DFT results

[HISS+SOC] Pt₂ZnGa₂ intermetallic in P3̄m1, #164: theoretical band gap E_g = 0.00 eV
[r2SCAN+D3(BJ)] Al₄Si₂SeS in P1, #1: theoretical band gap E_g = 0.45 eV
[HSE06] scheelite-type yttrium orthovanadate, -1.5% uniaxial strain along [001]: theoretical band gap E_g = 4.48 eV; vs measured: unstrained YVO4 (I41/amd): band gap = 3.7 eV (host lattice of activated phosphor)
[LDA] carbon diselenide (CSe₂) in Pa3̄, #205, at 3 GPa: theoretical band gap E_g = 2.01 eV